Simulation summary

1. wurtzite AlN (P63mc), Sb on N's site, charge -1, spin 1/2, about Cs symmetry, nucleus: N with 4 Al at 1.84 to 1.90 Å, 3.22 Å from the atom with the most spin: DD-PBE0 on HSE06 geometries isotropic ¹⁴N hyperfine coupling a 31.9 MHz, axial ¹⁴N hyperfine coupling b (A∥ = a + 2b) 2.07 MHz, quadrupole coupling eQVzz/h of ¹⁴N -0.32 MHz, net spin on the atom (in its Voronoi cell) 0.059 electrons